1. NbVCAs (space group No. 164): r2SCAN wavelength of the reflectance dip 440 nm, reflectance at the dip 43 %
2. V4C (space group No. 141): r2SCAN wavelength of the reflectance dip 420 nm, reflectance at the dip 56 %
3. Ru2RhGa3 (space group No. 65): r2SCAN wavelength of the reflectance dip 650 nm, reflectance at the dip 35 %
4. As (space group No. 229): r2SCAN wavelength of the reflectance dip 690 nm, reflectance at the dip 82 %